Formula	Space group	System	Functional	Remark	Cell spin magnetic moment [μB]	Largest local spin magnetic moment μ_spin [μB]
ordered In0.25Al0.75As	I212121, #24	V_As (q = 0) defect (next to 4 Al), cell size N_atoms = 32	PBEsol	doubtful	0.333	0.046
sodium tantalate	Cmcm, #63	V_O (q = 0) defect (site 3 of 3), cell size N_atoms = 40	PBEsol	doubtful: the moment doesn't fit the electron count, so bands are partly filled on this k-mesh	1.319	0.123
hexagonal perovskite barium nickelate	-	Mg_Ni defect, substituted fraction x = 1/6	r2SCAN	-	2	0.173
stannite Cu2ZnSiS4	I-42m	In substituting for Zn, 1 in 4	r2SCAN	doubtful	0.111	0.029